Simulation summary

Formula; Case; Theory; Remark; Si-H distance in the transition state (breaking bond) [Å]; Magnitude of the transition state's imaginary frequency (rigid slab) [cm-1]; Net Bader charge on the adsorbate in the transition state [e]; Zero-point correction to the forward barrier [eV]
surface reaction Si2H6_ad → SiH3SiH2_ad + H_ad on Si-terminated TaSi2(10-12) in the presence of 15.7 coadsorbed F per nm²; 1.53 nm² cell; rev-vdW-DF2; "the layer has a lower arrangement that the search missed; the surface itself rearranges; counts from the reactant's rearranged layer; the search may have missed a lower arrangement of the layer; may include a further rebuilding of the surface"; 2.11; 627; -0.15; -0.05
surface reaction SiH4* → SiH3* + H* on CoSi (100), Co/Si-terminated, carrying 1.9 Cp per nm² beforehand; 1.56 nm² cell; rev-vdW-DF2; -; 2.28; 406; -0.14; -0.07
SiH4* → SiH3* + H* on Si-terminated Mo3Si(110) with 8.9 Si/nm² preadsorbed; 1.35 nm² cell; rev-vdW-DF2; -; 1.71; 351; -0.16; -0.07
surface reaction SiH2I2* → SiHI2* + H* over PtSi(011), Si-terminated, axes b < a < c, with a preadsorbed Pt density of 17.7 per nm²; 1.58 nm² cell; rev-vdW-DF2; the saddle is mainly another motion than the bond's breaking; 1.57; 68; 0.39; -0.01
cyclo[CH(SiH3)CHCHCHCH]* + * → cyclo[CH(SiH2)CHCHCHCH]* + H* on Ni/Si-terminated NiSi(010), Miller indices referred to axes with b < a < c; -; rev-vdW-DF2; -; 2.17; 449; -1.22; -0.05
the reaction SiH3Cl* → SiH2Cl* + H* on Si-terminated IrSi(011) (axes b < a < c) precovered with 2.5 CH2CHCH2 per nm²; 1.57 nm² cell; rev-vdW-DF2; "the layer rearranges into a higher form than its reference, and a lower one may exist; DFT didn't follow the whole path"; 1.56; 66; 0.01; -0.01
SiH3N(CH3)2* ⟶ SiH2N(CH3)2* + H* on a 10.1 nm⁻² F-precovered, Si-terminated RhSi(011) surface (MnP type, b < a < c); 1.58 nm² cell; rev-vdW-DF2; "the layer has a lower arrangement that the search missed; the surface itself rearranges; counts from the reactant's rearranged layer; may include a further rebuilding of the surface"; 1.87; 283; 0.46; -0.03